Calculated properties

1. chalcopyrite MgSiAs2, temperature: 300, mass of: Mg, mass: 112.4: Boltzmann equation in r2SCAN+rVV10, with Mg's mass set to 112.4 share of the lattice thermal conductivity that is tunnelling between modes at 300 K by the Boltzmann equation in r2SCAN, with one element's mass changed 1.05 %, share of the heat-carrying phonons' scattering that is by four-phonon collisions at 300 K by the Boltzmann equation in r2SCAN, with one element's mass changed 8.9 %, free path beyond which half of the heat is carried at 300 K by the Boltzmann equation in r2SCAN, with one element's mass changed 231.5 nm, lattice thermal conductivity along a at 300 K by the Boltzmann equation in r2SCAN, with one element's mass changed 10.42 W/(m K), lattice thermal conductivity along b at 300 K by the Boltzmann equation in r2SCAN, with one element's mass changed 10.42 W/(m K), lattice thermal conductivity along c at 300 K by the Boltzmann equation in r2SCAN, with one element's mass changed 9.34 W/(m K)